Task: estimate the r2SCAN+rVV10 result for a Cl atom (in Cl2OV; bonded to V; accepting an H bond from O; Cl-V 2.29 Å) of the adsorbed product of the step O-H* + VOCl3 → O-VOCl2* + HCl on hydroxylated α-Al2O3(0001), with 15.3 bridging OH per nm² (coverage 0.73 per nm²) (remark: the product may have lower forms).
Answer: H···acceptor distance of the hydrogen bond accepted from O 2.38 Å and perpendicular height above the outermost heavy atom of the adsorbate-free substrate 2.6 Å